DFT results

TiPdNiAl in P-6m2, No. 187, under biaxial strain of -1% in the (10-10) plane
functional: EAM (force field)
energy relative to the unstrained cell: 0.971 meV/atom
mean in-plane stress, positive in tension: -0.986 GPa

KCrO2 (potassium chromite) in C2/m, No. 12
functional: vdW-DF2
net moment: 0.00 μB/atom